Computed values

Ca6LaSr3Ba2 (I4mm) by r²SCAN → density ρ 2.586 g cm⁻³, avg. NN distance rNN 3.938 Å, unit cell dimension a 6.363 Å, lattice constant c 29.08 Å, avg. distance from Sr to its 14 NNs 4.235 Å, avg. distance from La to its 14 NNs 4.140 Å
Ga2Ag2Se3Te (R3m) by rVV10 → calculated bandgap 0.00 eV
Pb3In2O5Se (P4/mmm) by GGA-PBEsol → softest optical mode frequency at q = 0 (negative if unstable) -156.5 1/cm
AgPdRhTi (Pmmm) by optPBE-vdW → average volume per atom 15.5 A^3/atom
Ti3Cu2NiGaAl2 (Amm2) by HSE12s → mean density of states in a window of roughly ±0.2 eV centred on EF 0.439 states/eV per atom
NaKS (P6_3/mmc) by GGA-PBEsol (remark: without LO-TO splitting) → top zone-centre optical mode 247 1/cm
layered LiMoO2 (R-3m), at 2 GPa by r²SCAN → mean density of states in a window of roughly ±0.2 eV centred on EF 0.235 states/eV per atom, Fermi velocity averaged over the Fermi surface 6.782 10⁵ m/s
Y4SbS3 (I4/mmm) by GGA-PBEsol (remark: without LO-TO splitting) → top zone-centre optical mode 320 1/cm